DFT results

We ran PBEsol ΔSCF on r2SCAN+rVV10 geometries on a Ru atom (in C14H17Ru; bonded to 10 C) of the adsorbed product of the step Ru(EtCp)2 → C14H17Ru* + H* (Ru(EtCp)2 dissociates at a C-H bond of an ethyl's CH3) on Ru(0001), with a quarter layer of O in hcp hollows (2×2) (coverage 0.99 per nm²) (remark: its lab check passed, but had no case like this; the product may have lower forms; less sure for a transition metal in a compound) and found that its core-level Ru 3d5/2 binding energy (from the Fermi level, calibrated to one measured line) is 280.03 eV and its core-level Ru 3d5/2 binding-energy shift (relative to the substrate's own line) is 0.04 eV.